Calculated properties

| formula | case | theory | remark | result |
|---|---|---|---|---|
| anatase-phase TiO₂ with 1 Ti replaced by La and 1 O replaced by Cl in a cell of 16 formula units | most stable arrangement identified, P1 cell fully relaxed at 0 GPa | r²SCAN+rVV10 | not checked against measurements | effective coordination number of Ti 5.3; maximum Ti displacement from the ideal position 0.83 Å; maximum O displacement from the ideal position 0.82 Å; maximum Cl displacement from the ideal position 0.52 Å |
| rock-salt MgO with 1 Ti for Mg and 1 Mg vacancy in 16 formula units | lowest arrangement found, stress-free, space group I4/mmm | r²SCAN+rVV10 | not checked against measurements | effective coordination number of Ti 5.9; maximum Ti displacement from the ideal position 0.00 Å; maximum O displacement from the ideal position 0.18 Å |
| non-polar orthorhombic Hf₀.₂₅Zr₀.₇₅O₂ (space group Pbcn) doped with 3.12 cat.% Ti | zero stress, one Zr₂₄Hf₇TiO₆₄ special quasirandom structure (SQS) | r²SCAN+rVV10 | - | effective coordination number of Ti 5.6; average bond distance of Ti to its bonded neighbors 1.968 Å; effective coordination number of Zr 5.8; average bond distance of Zr to its bonded neighbors 2.095 Å; effective coordination number of Hf 5.8; average bond distance of Hf to its bonded neighbors 2.079 Å |
| Ruddlesden-Popper Sr5Ti4O13 with 1 Al for Ti and 1 Nb for Ti in 2 formula units | lowest arrangement found, stress-free, space group C2 | r²SCAN+rVV10 | not checked against measurements | effective coordination number of Ti 6; maximum Ti displacement from the ideal position 0.11 Å; average length of the bonds to niobium 1.976 Å; shortest bond distance involving niobium 1.967 Å; effective coordination number of Nb 6; maximum Nb displacement from the ideal position 0.01 Å |
| BaTiO₃-based perovskite alloy with 1 Ta on the Ti sublattice and 1 N on the O sublattice per 8 formula units | stress-free Cm structure, most stable atomic arrangement found | r²SCAN+rVV10 | not checked against measurements | effective coordination number of Ti 5.1; maximum Ti displacement from the ideal position 0.20 Å; average length of the bonds to tantalum 2.007 Å; shortest bond distance involving tantalum 1.887 Å; effective coordination number of Ta 5.6; maximum Ta displacement from the ideal position 0.17 Å |
| perovskite PbTiO3 | (110) film at +2% biaxial strain, space group P1 | r²SCAN+rVV10 | not checked against measurements | effective coordination number of Ti 4.4; maximum Ti displacement from the ideal position 0.34 Å; maximum O displacement from the ideal position 0.03 Å |
| perovskite BaTiO₃ with 1 Ga substituting for Ti and 1 H interstitial per 8 formula units | most stable arrangement identified, P1 cell fully relaxed at 0 GPa | r²SCAN+rVV10 | not checked against measurements | effective coordination number of Ti 5.2; maximum Ti displacement from the ideal position 0.21 Å; average length of the bonds to gallium 2.021 Å; shortest bond distance involving gallium 1.951 Å; effective coordination number of Ga 5.8; maximum Ga displacement from the ideal position 0.12 Å |